Calculated properties

[transition-state theory on rev-vdW-DF2//r2SCAN+rVV10] a-Si3N4 with 4.3 NH2/nm² and 4.3 NH/nm², reaction Mo(CO)6 → Mo(CO)5* + CO at a full inhibitor layer of pivalic acid (bound by tBuCOOH + NH2* → C5H9O2* + NH3; 3.4 per nm²), cell footprint 1.16 nm², gas pressure set to 10 Pa (remark: not checked against measurements; from a constrained structure, not a true saddle; its edge-sharing tetrahedra may be unusually reactive; one patch of a glass that a learned potential made; the final products' energy is unknown; the slab has a lower form; with estimated vibrations): log10 of the net rate per site in s⁻¹ at 150 °C, for this reaction in the absence of competing ones = -70.7, log10 of the net rate per site in s⁻¹ at 250 °C, for this reaction in the absence of competing ones = -57.3, log10 of the net rate per site in s⁻¹ at 350 °C, for this reaction in the absence of competing ones = -48.1
[transition-state theory on rev-vdW-DF2//r2SCAN+rVV10] bare Ru(0001) surface, reaction [C4H7O]* + Ru(dmbd)(CO)3 → [C4H7O]Ru(dmbd)(CO)2* + CO (Ru(dmbd)(CO)3 = tricarbonyl(2,3-dimethylbutadiene)ruthenium) at a full inhibitor layer of butanal (bound by butanal → C4H7O* + ½ H2; 3.8 per nm²), cell footprint 1.57 nm², gas pressure set to 10 Pa (remark: not checked against measurements; a spectator ligand has slipped on or left its metal; from a constrained structure, not a true saddle; the constraint may raise the top; the products lie above the transition state; with estimated vibrations): log10 of the net rate per site in s⁻¹ at 150 °C, for this reaction in the absence of competing ones = -29.5, log10 of the net rate per site in s⁻¹ at 250 °C, for this reaction in the absence of competing ones = -24.0, log10 of the net rate per site in s⁻¹ at 350 °C, for this reaction in the absence of competing ones = -20.3
[transition-state theory on r2SCAN+rVV10] amorphous SiO2 film surface with an areal OH density of 4.1/nm², reaction O-[C3H9Si]* + AlCl3 → O-AlCl2* + [C3H9Si]Cl at a full inhibitor layer of (dimethylamino)trimethylsilane (bound by SiMe3(NMe2) + H* → SiC3H9* + C2H7N; 2.8 per nm²), cell footprint 1.45 nm², gas pressure set to 10 Pa (remark: not checked against measurements; one patch of a glass that a learned potential made; the slab has a lower form; with estimated vibrations): log10 of the net rate per site in s⁻¹ at 150 °C, for this reaction in the absence of competing ones = -4.7, log10 of the net rate per site in s⁻¹ at 250 °C, for this reaction in the absence of competing ones = -3.9, log10 of the net rate per site in s⁻¹ at 350 °C, for this reaction in the absence of competing ones = -3.4
[transition-state theory on r2SCAN+rVV10] bare W(110), reaction [C2H6N]* + HfCl4 → Cl* + [C2H6N]HfCl3 at a full inhibitor layer of tris(dimethylamino)(methyl)silane (bound by SiMe(NMe2)3 → SiC5H15N2* + C2H6N*; 1.3 per nm²), 1.48 nm² cell, gas at 10 Pa (remark: not checked against measurements; an unconfirmed saddle; with estimated vibrations): log10 of the net rate per site in s⁻¹ at 150 °C, for this reaction in the absence of competing ones = -15.4, log10 of the net rate per site in s⁻¹ at 250 °C, for this reaction in the absence of competing ones = -12.7, log10 of the net rate per site in s⁻¹ at 350 °C, for this reaction in the absence of competing ones = -10.8
[transition-state theory on HSE06-D3(BJ)//r2SCAN+rVV10] amorphous Al2O3 film surface with an areal OH density of 7.2/nm², reaction O-H* + MoO2Cl2 → O-MoO2Cl* + HCl at a full inhibitor layer of 1,2-ethanedithiol (bound by ethanedithiol + OH* → C2H5S2* + H2O; 2.7 per nm²), less one molecule per cell,, cell footprint 1.11 nm², gas pressure set to 10 Pa (remark: not checked against measurements; one patch of a glass that a learned potential made; the slab has a lower form; with estimated vibrations): log10 of the net rate per site in s⁻¹ at 250 °C, for this reaction in the absence of competing ones = 2.4, log10 of the net rate per site in s⁻¹ at 400 °C, for this reaction in the absence of competing ones = 2.3, log10 of the net rate per site in s⁻¹ at 550 °C, for this reaction in the absence of competing ones = 1.6
[transition-state theory on optB88-vdW//r2SCAN+rVV10] amorphous HfO2 film surface with an areal OH density of 6.7/nm², reaction O-H* + Hf(NEtMe)4 → O-Hf(NEtMe)3* + HNEtMe (Hf(NEtMe)4 = tetrakis(ethylmethylamido)hafnium) at a full inhibitor layer of acetylacetone (enol) (bound by Hacac + OH* → C5H7O2* + H2O; 3.3 per nm²), cell footprint 1.19 nm², gas pressure set to 10 Pa (remark: not checked against measurements; a surface atom is drawn up, over an unknown barrier; an unconfirmed saddle; crowded by its periodic images; one patch of a glass that a learned potential made; with estimated vibrations): log10 of the net rate per site in s⁻¹ at 150 °C, for this reaction in the absence of competing ones = -18.1, log10 of the net rate per site in s⁻¹ at 250 °C, for this reaction in the absence of competing ones = -16.0, log10 of the net rate per site in s⁻¹ at 350 °C, for this reaction in the absence of competing ones = -14.6